Calculated properties

| Crystal | Space group | System | Theory | Remark | Substitution energy [eV] |
|---|---|---|---|---|---|
| AgHg2AlS4 | #121 | Sb dopant on a Hg site (Sb_{Hg}), 1 in every 8 substituted | DFT (PBEsol) | - | 1.57 |
| Ba2ScP2 | #15 | C dopant on a P site (C_{P}), 1 in every 12 substituted | MS0 | doubtful: it includes the strain energy of another functional's geometry | 3.30 |
| MgAg2Zn | Fm-3m | Ca substituting for Mg, 1 in 8 | r2SCAN+rVV10+SOC | - | 0.22 |
| wolframite-type ScTaO4 | P2/c | Se substituting for Sc, 1 in 4 | DFT (PBEsol) | - | 9.87 |
| PbCd3S4 | #8 | Se dopant on a S site (Se_{S}) (next to 3 Cd), 1 in every 16 substituted | BEEF-vdW | doubtful: it includes the strain energy of another functional's geometry | 0.25 |
| Ba3SrNb2O9 | P-3m1 | Zr substituting for Nb, 1 in 4 | HSE06 hybrid DFT | doubtful: it includes the strain energy of another functional's geometry | 1.64 |
| Cd5SSeTe3 | P1 | In substituting for Cd (next to 1 S, 2 Se and 1 Te), 1 in 15 | HSE06 hybrid DFT | doubtful: it includes the strain energy of another functional's geometry | 1.13 |
| Ta2MoSi2 | #127 | Al dopant on a Si site (Al_{Si}), 1 in every 12 substituted | DFT (PBEsol) | - | 1.02 |
| Ta2WMoS8 | #44 | P dopant on a S site (P_{S}) (site 3 of 4), 1 in every 16 substituted | DFT-LDA | doubtful: it includes the strain energy of another functional's geometry | 2.51 |
| β′-Mg9Si5 | - | Al dopant on a Mg site (Al_{Mg}) (11-fold site), 1 in every 18 substituted | HSE06 hybrid DFT | - | 0.97 |
| Li4Sr3Ge2N6 | #12 | P dopant on a N site (P_{N}) (5-fold site), 1 in every 18 substituted | r2SCAN+D3(BJ)-ATM | - | 0.53 |
| B8 AlAs | - | Be dopant on an Al site (Be_{Al}), 1 in every 18 substituted | SCAN+rVV10 | doubtful: it includes the strain energy of another functional's geometry | 1.17 |
| Mg2SnSiAs4 | #82 | Ga dopant on a Mg site (Ga_{Mg}) (site 2 of 2), 1 in every 10 substituted | DFT (PBEsol) | - | 1.37 |
| Ti2GaN | P63/mmc | Ta substituting for Ti, 1 in 16 | HSE06 hybrid DFT | - | 1.06 |
| Cs2MoBr6 | #225 | S dopant on a Br site (S_{Br}), 1 in every 24 substituted | r2SCAN meta-GGA | doubtful: the cells may differ in a second way, such as a distortion that only some of them made, so their differences needn't come from the stated change | 0.58 |
| MgZnSn2As4 | #82 | In dopant on a Sn site (In_{Sn}) (site 1 of 2), 1 in every 10 substituted | MS2 | doubtful: it includes the strain energy of another functional's geometry | 0.57 |
| CdI2-type SiS2 | #164 | Br dopant on a S site (Br_{S}), 1 in every 36 substituted | HSE06+D3(BJ) | doubtful: it includes the strain energy of another functional's geometry | 1.01 |
| Mg6LaSc | #123 | Zr dopant on a Sc site (Zr_{Sc}), 1 in every 4 substituted | HSE06 hybrid DFT | doubtful: it includes the strain energy of another functional's geometry | 0.57 |
| Hf6PtAl2 | P-62m | Ge substituting for Al, 1 in 6 | PET-OMat-S (machine-learned potential) | - | -0.73 |
| Cd3HgS4 | #215 | Ga dopant on a Hg site (Ga_{Hg}), 1 in every 4 substituted | TPSS | doubtful: it includes the strain energy of another functional's geometry | -0.61 |
| Ti3Ni4 | #148 | Pb dopant on a Ti site (Pb_{Ti}), 1 in every 12 substituted | r2SCAN meta-GGA | doubtful: the cells may differ in a second way, such as a distortion that only some of them made, so their differences needn't come from the stated change | 1.25 |
| AgCd2GaSe4 | #6 | Si dopant on a Ga site (Si_{Ga}), 1 in every 4 substituted | DFT (PBEsol) | - | 1.25 |
| Ta5AlSi2 | #69 | Pb dopant on an Al site (Pb_{Al}), 1 in every 4 substituted | HSE06 hybrid DFT | - | 2.14 |
| HfSnPtS6 | - | Sb substituting for Pt in a sheet, 1 in 4 | WC | doubtful: it includes the strain energy of another functional's geometry | 0.88 |
| AgZn2AlS4 | #121 | Ga dopant on a Zn site (Ga_{Zn}), 1 in every 8 substituted | HSE06 hybrid DFT | doubtful: it includes the strain energy of another functional's geometry | 1.85 |
| Y4BiAs2Se | #10 | Zr dopant on an Y site (Zr_{Y}) (next to 3 As, 2 Bi and 1 Se), 1 in every 16 substituted | HSE06 hybrid DFT | - | 1.51 |
| CaIrO3 | #182 | Sb dopant on an Ir site (Sb_{Ir}), 1 in every 6 substituted | r2SCAN+rVV10 | - | -2.06 |
| IrPtNi4Al6 | #1 | Hg dopant on an Al site (Hg_{Al}) (site 4 of 6), 1 in every 18 substituted | r2SCAN+SOC | doubtful: it includes the strain energy of another functional's geometry | 2.36 |
| B2 PdAl | - | vanadium dopant on an Al site, 1 in every 16 substituted | DFT (PBEsol) | doubtful | 1.78 |
| A15 Cr3Ir | - | Zn dopant on an Ir site (Zn_{Ir}), 1 in every 8 substituted | DFT (PBEsol) | - | 0.83 |
| SnSSe | #186 | Ga dopant on a Sn site (Ga_{Sn}), 1 in every 8 substituted | DFT-LDA | doubtful: it includes the strain energy of another functional's geometry | 0.57 |
| orthorhombic ZnSiN2 | Pna21 | Ta substituting for Zn, 1 in 8 | r2SCAN+D3(BJ) | - | 3.85 |